Formula & Symmetry & Theory & Remark & E_form [eV per atom] \\
\hline
Ba2SrSi3O9 & #166 & PBEsol+D3 & doubtful: it includes the strain energy of another functional's geometry & -3.14 \\
InAlPSb & #160 & r2SCAN & - & -0.29 \\
PdAu2In & #119 & HSE06 & doubtful: it includes the strain energy of another functional's geometry & -0.37 \\
La2Pd3Zn6 & #189 & r2SCAN & - & -0.53 \\
SrFeOsO6 & #149 & LDA & doubtful: it includes the strain energy of another functional's geometry & -1.92 \\
Zr5Te4 & #87 & LDA & doubtful: it includes the strain energy of another functional's geometry & -0.89 \\
YbCr2Si2 & #139 & OFR2 & doubtful: it includes the strain energy of another functional's geometry & -0.27 \\
Mg3RuRh2Sn3 & #189 & r2SCAN & - & -0.37 \\
Nb2Se3 & P3m1 & PET-OMAD-S (machine-learned potential) & doubtful: it includes the strain energy of another functional's geometry & -0.88 \\
InBiTe2 & R3m & SevenNet-0 (machine-learned potential) & - & -0.28 \\
CuBSTe & #24 & PBEsol+D3(BJ) & doubtful: it includes the strain energy of another functional's geometry & -0.06 \\
LaScCu2Ni2 & #164 & BEEF-vdW & - & -0.31 \\